DFT results

CaRh₆P₄ (P-6m2) by DFT-PBE => mean atomic volume 14.3 Å³ per atom
MgSiO3 (R3c) by DFT-r2SCAN => E_f -2.85 eV/atom; vs observed: MgSiO3 (enstatite, Pbca): formation enthalpy -1548.9 kJ/mol (298 K)
BaNiSn₃ (I4mm) by DFT-r2SCAN => electrical resistivity at 300 K 20.6 uOhm cm
Sn₃SeI₂Br₂ (P-3m1) by r²SCAN+rVV10 => lowest zone-centre optical mode frequency 16 1/cm, highest Γ-point phonon frequency including LO–TO splitting 165 1/cm, average frequency of the IR-active modes 43 1/cm